Computed values

crystal	symmetry	system	method	remark	result
BaTaNO$_{2}$	P4/mmm, no. 123	-	SCAN	-	electron effective mass m* 0.38 mₑ
RuCo6Ni	P4/mmm	-	SevenNet-0 (machine-learned potential)	-	bulk modulus K 193 GPa
C$_{4}$H$_{9}$NO$_{2}$Se	P$\bar{1}$, no. 2	-	DD-r2SCANH	-	calculated VBM–CBM gap 6.8 eV
Ca$_{2}$CrP$_{3}$	P$\bar{1}$, no. 2	-	PBEsol	-	Debye temperature derived from elastic moduli 379.7 K
Sn3Pb3C4Ge2	Pmm2	-3% uniaxial strain along [100]	r2SCAN	-	D(E) averaged from about 0.4 eV below to about 0.4 eV above E$_{F}$ 0.153 states/eV per atom; total energy per atom referenced to zero strain 7.977 meV/atom; uniaxial stress σ (positive in tension) -3.876 GPa
CaSe	Pm-3m	-	LDA	-	direction-averaged hole mass m$_{h}$ (harmonic mean) 0.281 mₑ
NaUF$_{6}$	R$\bar{3}$, no. 148	-	PBEsol+SOC	-	max. atomic spin moment m$_{s}$ 0.837 Bohr magnetons; largest magnitude of the atomic orbital moment μ$_{L}$ 0.992 Bohr magnetons
Li$_{2}$BaGeO$_{4}$	I$\bar{4}$2m, no. 121	-	MACE-MPA-0 (machine-learned potential)	without LO-TO splitting	maximum zone-center phonon frequency (no LO-TO splitting) 673 cm-1